We ran PET-MAD-S 1.6 (machine-learned potential) on LaLi5F8 (I-4m2, tetragonal) and found that its volume is 11 Å³/atom.
When Fe2BiSbO8 (Immm) is calculated with DFT (PBEsol), the volume is 11 Å³/atom.
When MgAuSb (F-43m, cubic) is calculated with PET-OMat-S (machine-learned potential), the volume is 23 Å³/atom.
When Sn2OFBr (Cmme, orthorhombic) is calculated with mBEEF, the volume is 21 Å³/atom.
We ran r2SCAN meta-GGA on VRuRhZn (F-43m, cubic) and found that its volume is 13 Å³/atom.
We ran AM05 on Ca2Pd3Au (R-3m) and found that its volume is 19 Å³/atom.
When In3Al2As4Sb (R3m, rhombohedral) is calculated with vdW-DF2, the volume is 31 Å³/atom.
When Mo5RhAl2 (P-4m2, tetragonal) is calculated with DFT (PBEsol), the volume is 15 Å³/atom.
We ran sX-LDA on Rb2KNbO4 (I-42m, tetragonal) and found that its volume is 22 Å³/atom.
We ran BEEF-vdW on Ta5MoN6 (P-62m, hexagonal) and found that its volume is 11 Å³/atom.
We ran DFT (PBEsol) on BaPd2Zn2 (Fmmm, orthorhombic) and found that its volume is 20 Å³/atom.
When LaIrBiO6 (P312, trigonal) is calculated with r2SCAN+rVV10, the volume is 15 Å³/atom.
When Cu2Te2S (C2/m, monoclinic) ((001) biaxial strain, ε = -3%) is calculated with DFT (PBEsol), the volume is 21 Å³/atom.
When Sc2Pt2Ni2ZnIn (P-4m2) is calculated with DFT (PBEsol), the volume is 15 Å³/atom.
We ran PET-MAD-S 1.6+D3(BJ) (machine-learned potential) on Rb4ClBr3 (Pm-3m) (-2.4% uniaxial strain along [110]) and found that its volume is 39 Å³/atom.
When InSiP (R3m, rhombohedral) is calculated with DFT (PBEsol), the volume is 23 Å³/atom.
When LuTlSSe (P-6m2, hexagonal) is calculated with r2SCAN+rVV10, the volume is 26 Å³/atom.
We ran OFR2 on MgZnTe2 (Pmc2_1, orthorhombic) ((100) biaxial strain, ε = -2.4%) and found that its volume is 30 Å³/atom.
When Hf3Mn2In (Cmmm, orthorhombic) is calculated with MACE-MPA-0 (machine-learned potential), the volume is 18 Å³/atom.
We ran r2SCAN meta-GGA on TaHf2AlB8 (P6/mmm, hexagonal) and found that its volume is 9 Å³/atom.
We ran r2SCAN+D3(BJ) on Be2F3I (Cm, monoclinic) and found that its volume is 19 Å³/atom.
We ran r2SCAN+rVV10 on Sn6TeSe3 (Amm2, orthorhombic) and found that its volume is 29 Å³/atom.
We ran DFT (PBEsol) on Cu4SnSiS6 (Cm, monoclinic) ((001) biaxial strain, ε = -2.4%) and found that its volume is 18 Å³/atom.
We ran DFT (PBEsol) on Ca2Al3Ge (P-6m2, hexagonal) and found that its volume is 23 Å³/atom.